Computed values

- cubic antiperovskite Sr₃NBi: PBE volume 29 Å³ per atom
- γ-MoC [P-6m2]: PBEsol electron-phonon resistivity at 300 K 8 micro-ohm cm [observed: MoC (hexagonal): resistivity 50 μΩ cm]
- w-boron nitride: PET-OMAD-S (machine-learned potential) VRH shear modulus G 359.8 GPa, Young's modulus (Voigt–Reuss–Hill average) 812.8 GPa, elastic tensor component C11 879.1 GPa, elastic tensor component C12 162.4 GPa, elastic tensor component C13 50.68 GPa, elastic tensor component C33 1007 GPa [observed: BN (cubic, F-43m): shear modulus 409 GPa; BN (h-BN, P63/mmc): Young's modulus 84 GPa (ceramic, 298 K)]
- Au1 Ga1 Sc1 [P6₃mc]: revPBE formation energy per atom -0.7 eV/atom